Q: What does PBE+D4 give for a (010)-oriented intermetallic BaCa<sub>5</sub> surface (C2/m) (12.0 Å thin film)?
A: The density of states within about 0.2 eV of the Fermi level is 1.325 states/eV per atom.

Q: What does PBEsol give for a sheet of HfSnS<sub>2</sub>Se<sub>2</sub> (remark: doubtful)?
A: The density of states within about 0.4 eV of the Fermi level is 0.155 states/eV per atom.

Task: estimate the r2SCAN result for GaAl2N3 (P-3m1).
Answer: lattice constant a 2.898 Å and lattice constant c 7.107 Å

Task: estimate the SevenNet-0 (machine-learned potential) result for Hf<sub>2</sub>ZrCN (R3m) (remark: without LO-TO splitting).
Answer: highest zone-center phonon frequency 577 cm-1

Q: What does LDA give for a (010)-oriented ordered Hf<sub>0.5</sub>Zr<sub>0.5</sub>O<sub>2</sub> surface (Pmmn) (7.1 Å thin film)?
A: The electron affinity is 2.62 eV.

Q: What does PBE give for ordered GaTe0.25Se0.25S0.5 (#6)?
A: The longitudinal speed of sound in a polycrystal is 3.540 km/s, the transverse speed of sound in a polycrystal is 1.903 km/s and the elastic Debye temperature is 210.6 K.

Q: What does SevenNet-l3i5 (machine-learned potential) give for a Ti-for-Ta substitution (Ti<sub>Ta</sub>) in TaNb<sub>2</sub>C<sub>3</sub> (tantalum niobium carbide) (P2/m) (1 of 4 replaced)?
A: The substitution energy is -0.86 eV.

Q: What does SCAN give for NbBiCl (niobium bismuth chloride) (P3m1)?
A: The density of states within about 0.2 eV of the Fermi level is 0.514 states/eV per atom and the mean Fermi velocity is 4.683 10⁵ m/s.

Task: estimate the r2SCAN result for a neutral Cu interstitial in LuNiP (F-43m) (24-atom cell, from the pure elements) (remark: doubtful: it includes the strain energy of another functional's geometry).
Answer: formation energy 2.31 eV

Task: estimate the r2SCAN+rVV10 result for the (010) surface of TiMo2 (Fmmm) (4.6 Å film).
Answer: calculated band gap 0.00 eV

Q: What does r2SCAN give for a neutral As-on-Al antisite (As<sub>Al</sub>) (next to 4 As) in Al<sub>3</sub>PAs<sub>2</sub> (I-4m2) (30-site supercell)?
A: The mean outward shift of the defect site's first shell of neighbours is 0.144 Å and the largest shift of a host atom is 0.144 Å.

Q: What does LDA give for a (010)-oriented intermetallic TiMoCo surface (Ima2) (11.7 Å thin film)?
A: The density of states within about 0.2 eV of the Fermi level is 1.188 states/eV per atom.